Q: What does PBEsol give for CoNb₂NiSi₂ in R3̄m (lattice fixed to that of W₂CoNiSi₂)?
A: The mean distance to the nearest neighbour is 2.410 Å and the mean distance from the Nb site to its 10 nearest neighbours is 2.659 Å.

Task: estimate the PBE result for ordered Si₀.₅Ge₀.₅ in P6₃mc ([112̄0]–[11̄00] shear strain: +4.5%).
Answer: mean distance to the nearest neighbour 2.410 Å, shortest distance from Ge to its first shell of neighbours 2.409 Å and longest distance from Ge to its first shell of neighbours 2.463 Å

Task: estimate the r²SCAN result for Hg4S3Se in P3m1 (remark: doubtful).
Answer: mean distance to the nearest neighbour 2.586 Å and lattice constant c 13.88 Å

Task: estimate the PBE result for Ge₂IrPt₃Si₂ in Pm (+3% biaxial (001) strain at constant perpendicular cell length).
Answer: mean distance to the nearest neighbour 2.467 Å, shortest distance from Pt to its first shell of neighbours 2.403 Å and longest distance from Pt to its first shell of neighbours 3.259 Å